DFT results

Calculations on an In atom (neighbours O at 2.08, 2.09, 2.12 and 2.50 Å; H at 1.92 Å; nearest metal Ga at 3.21 Å; 1.92 Å from the defect) at an O vacancy holding one H (charge +1; as H on metal; the missing O was bonded to 3 In; nearest metals In at 2.2 Å, In at 2.2 Å, In at 3.0 Å, Zn at 3.2 Å and In at 3.7 Å) in amorphous InGaZnO4 of low density (4.75 g/cm³) with LAK ΔSCF on r2SCAN geometries (remark: not checked against measurements; a learned potential made the glass; without the cell's charged background, about 0.2 eV higher per unit of positive charge) yield an In 3d chemical shift in binding energy, referenced to the average of all In sites in the defect-free film of 0.34 eV.